Calculated properties

| Formula | Symmetry | Case | Method | Remark | CBM effective mass [m₀] |
|---|---|---|---|---|---|
| W2S3Se | Pm | - | r²SCAN+D3(BJ) | doubtful | 0.56 |
| Sn2Ge2SSe3 | Pm, #6 | two-dimensional structure, 2L | LDA | - | 0.24 |
| 3R-MoSSe | R3m | sheet, 3 layers | LDA | - | 0.54 |
| HfPt2S6 | P-31m, #162 | two-dimensional structure, 2L | PBEsol | - | 0.90 |
| GaBAs2 | P-4m2, #115 | - | LDA | doubtful: the gap is so narrow that the bands may be inverted | 0.24 |
| GeBi2Te4 | R3m, #160 | - | PW91 | doubtful | 0.13 |
| Ti2CO2 | I-4m2, #119 | two-dimensional structure, 1L nanosheet | GLLB-SC | - | 0.50 |
| ZnZrO3 | C2/m | - | PBE | - | 0.44 |
| Sn2SSe3 | Pm, #6 | - | rev-vdW-DF2 | doubtful | 0.28 |
| ScGe2SbS5 | P3m1, #156 | two-dimensional structure, 1L nanosheet | rVV10 | - | 3.08 |
| Ba2Pb2Hf2ZrTiO12 | Fmmm | - | PBEsol | - | 0.78 |
| LiCuAgTeS3I | P1 | - | r2SCAN | - | 0.41 |
| BiSbSTe2 | R3m, #160 | two-dimensional structure, 1L nanosheet | LDA+SOC | - | 0.08 |
| LaYO2I2 | Imma | - | r²SCAN+rVV10 | doubtful | 1.21 |
| GaAl4As4P | I-4 | - | PBEsol | doubtful | 0.32 |
| rhombohedral BN | - | two-dimensional structure, 1L nanosheet | LDA | - | 0.92 |
| Ga4TeSSe2 | P3m1, #156 | - | PBE+D3(BJ) | - | 0.12 |
| WMo3TeS4Se3 | Pm | - | LDA | doubtful | 0.60 |
| ScInAl2O6 | R3, #146 | - | PBEsol | - | 0.39 |
| Pb3ZrHfTiO9 | Pm, #6 | - | optB86b-vdW | doubtful | 2.31 |
| Sr4Zr2SnPbO12 | P4/m | - | SCAN | - | 0.39 |
| hexagonal MoTe2 | - | two-dimensional structure, 1L nanosheet | GLLB-SC | - | 0.56 |
| YInSc3AlN6 | Cm, #8 | - | PBEsol | - | 0.37 |
| SnWO5 | Pmc21, #26 | - | r²SCAN+SOC | - | 1.25 |